DFT results

the (100) Cu₃Sn surface [No. 59] (t_film = 8.7 Å) was studied in DFT-PBE, where its ⟨dNN⟩ equals 2.639 Å, its extent of the slab's atomic coordinates along the surface normal equals 6.941 Å and its shortest nearest-neighbor distance equals 2.592 Å.